First-principles data

r²SCAN predicts that orthorhombic RhSiY in Pnma has a total magnetic moment per atom of 0.00 Bohr magnetons per atom.

HSE06 gives monoclinic Ag3FeO8V2 in C2/c a total magnetic moment per atom of 0.00 Bohr magnetons per atom.

r2SCANh gives monoclinic NbRbS5 in P2_1/c a total magnetic moment per atom of 0.00 Bohr magnetons per atom.

r2SCANh predicts that orthorhombic Bi2O6Te in Cmce has a total magnetic moment per atom of 0.00 Bohr magnetons per atom.

r2SCAN0 gives HfMoO4 in P2/c a total magnetic moment per atom of 0.00 Bohr magnetons per atom.

r²SCAN gives orthorhombic Sr2Zn7 in Cmcm a total magnetic moment per atom of 0.00 Bohr magnetons per atom.

r²SCAN gives trigonal Al2Co2Ge in P-3m1 a total magnetic moment per atom of 0.00 Bohr magnetons per atom.

r2SCAN+rVV10 gives tetragonal AgI4Na5 in I4/mmm a total magnetic moment per atom of 0.00 Bohr magnetons per atom.